Computed values

formula & case & theory & result \\
\hline
abstraction reaction NbCl$_5$ + GeH$_3$ → NbCl$_4$ + GeH$_3$Cl in the gas phase & - & ωB97X-D3(BJ) & distance between the Nb and Cl atoms of the reacting bond in the first reactant 2.30 Å; Mayer bond order (MBO) of the reactive Nb–Cl bond in the first reactant 1.13; Hirshfeld atomic charge on niobium in reactant 1 0.74 e \\
pre-reaction complex of the gas-phase protolysis Nb(NH$_2$)Cl$_4$ + NH$_3$ → Nb(NH$_2$)$_2$Cl$_3$ + HCl & S = 0 & ωB97X-D3(BJ) & Nb–Cl distance (bond broken in the reaction) 2.35 Å; Mayer bond order (MBO) of the Nb–Cl bond cleaved during the reaction 1.04; H–N distance (bond broken in the reaction) 1.02 Å; Mayer bond order (MBO) of the H–N bond cleaved during the reaction 0.96; Nb–N distance (bond formed in the reaction) 2.37 Å; Mayer bond index of the Nb-N bond that the reaction creates 0.41 \\